Computed values

A surface Al atom (bonded to 6 Ni and 4 Al, and to Br of the adsorbate; 0.1 Å above the adsorbate-free surface's top heavy atom; one of 4 alike) beside intact adsorbed TiBr4 on bare NiAl(110) surface (coverage = 1.08/nm2) was studied in r²SCAN+rVV10, where its shortest Al–Ni bond equals 2.47 Å, its longest Al-Ni bond distance equals 2.61 Å, its shortest Al–Al bond length equals 2.88 Å, its largest bonded Al–Al distance equals 3.01 Å and its distance from surface Al to the bonded Br atom of the adsorbate equals 2.62 Å.